vacuum-separated ZrO2 (-101) slab containing 8 cation layers and constructed from the monoclinic structure (space group P21/c), with 2 H2O taken up on each face per 35 Å² cell; one-shot HSE06 on r2SCAN+rVV10 orbitals and geometries (remark: this method missed its lab check; sensitive to the arrangement of H; the k-mesh can miss a band edge); ionization energy from the bulk VBM averaged over both surfaces: 7.32 eV
unsupported 2-cation-layer (111) slab cleaved from ferroelectric o-HfO2 (Pca21), polar axis c, bare; one-shot HSE06 on r2SCAN+rVV10 orbitals and geometries (remark: this method missed its lab check; the k-mesh can miss a band edge); ionisation energy I from bulk E_v at the surface with positive bound charge: 7.67 eV; ionization energy (IE) from the bulk VBM at the face with negative polarization charge: 8.49 eV
a free-standing (100) film of 8 cation layers cut from tetragonal (P42/nmc) Hf0.5Zr0.5O2, indexed on a 3.6 × 3.6 × 5.2 Å cell, Hf and Zr in alternate planes, with 3 × (O replaced by NH) on each face per 37 Å² cell; r2SCAN+rVV10 (remark: not checked against measurements; it may have no barrier to the lower form; sensitive to the arrangement of H; only metastable; the k-mesh can miss a band edge); ionisation potential averaged over the two faces: 4.74 eV; electron affinity χ (two-surface average): 0.96 eV; theoretical electronic band gap (counting any surface states): 3.77 eV
a free-standing (001) film of 6 cation layers cut from β (C2/m) Ga2O3, indexed on a 12.2 × 3.0 × 5.8 Å cell, 2×1 cell, with 4 HF taken up on each face per 37 Å² cell; one-shot HSE06 on r2SCAN+rVV10 orbitals and geometries (remark: this method missed its lab check; some molecules are loosely bound and turn easily; sensitive to the arrangement of H; the k-mesh can miss a band edge); ionization energy from the bulk VBM averaged over both surfaces: 10.32 eV
unsupported 7-cation-layer slab model of the (0001) surface of α-Al2O3 (corundum, R-3c), indexed on a 4.8 × 4.8 × 13.0 Å cell, 2×2 cell, bare, doped with 1 Y for Al per 78 Å² cell, dopants in the middle layers; one-shot HSE06 on r2SCAN+rVV10 orbitals and geometries (remark: not checked against measurements; the k-mesh can miss a band edge); ionization energy (IE) on the side with the higher vacuum energy: 7.51 eV; IE (lower-E_vac face): 7.13 eV; χ (face with higher E_vac): 1.56 eV; electron affinity relative to the lower of the film's two vacuum levels: 1.18 eV; theoretical electronic band gap (counting any surface states): 5.95 eV
a free-standing (010) film of 7 cation layers cut from θ (C2/m) Al2O3, indexed on a 11.8 × 2.9 × 5.6 Å cell, bare; one-shot HSE06 on r2SCAN+rVV10 orbitals and geometries (remark: this method missed its lab check; it may have no barrier to the lower form; only metastable; the k-mesh can miss a band edge); ionization energy from the bulk VBM averaged over both surfaces: 9.06 eV